With HISS, we obtain for Fe₃MnB₂ (space group Fmm2, no. 42) a volume of 10.0 Å³ per atom.
With PET-OMat-S (machine-learned potential), we obtain for LaYRu2Si2 (space group P4mm) a volume of 20.6 Å³ per atom.
With GFN1-xTB (tight binding), we obtain for InAl4BAs6 (space group P3m1) a volume of 21.0 Å³ per atom.
With SevenNet-0 (machine-learned potential), we obtain for Ga₅AlP₂As₄ (space group R3, no. 146) (+1.2% uniaxial strain along [1-100]) a volume of 22.8 Å³ per atom.
With DFT-r2SCAN, we obtain for KNa₂Cu₃P₂ (space group R-3m, no. 166) a volume of 19.4 Å³ per atom.
Calculations on CdZnSeTe (space group R3m, no. 160) (+1.6% biaxial strain in the (10-10) plane) with SCAN+rVV10 yield a volume of 28.6 Å³ per atom.
With r²SCAN+D3(BJ)-ATM, we obtain for Ga3AlP2As2 (space group R3m) a volume of 21.3 Å³ per atom.
Calculations on YTiPdCu (space group F-43m, no. 216) with DFT-PBEsol yield a volume of 17.6 Å³ per atom.